First-principles data

Cs4LiNi5S8 [Pm], close pair
functional: r2SCAN meta-GGA
shortest Li–Li distance: 2.951 Å

Au5Ni13Li2 [I-4], dopants far apart
functional: DFT (PBEsol)
shortest Li–Li distance: 4.464 Å